Q: What does DFT (r2SCAN) give for monoclinic O7 Si2 Sr1 Zr1 in C2, #5 (remark: signs depend on the cell's orientation)?
A: The piezoelectric strain tensor component d14 is 3.0 pC/N, the piezoelectric strain tensor component d16 is 9.0 pC/N, the piezoelectric strain tensor component d21 is 0.7 pC/N, the piezoelectric strain tensor component d22 is -0.6 pC/N, the piezoelectric strain tensor component d23 is -1.5 pC/N and the piezoelectric strain tensor component d25 is 0.9 pC/N.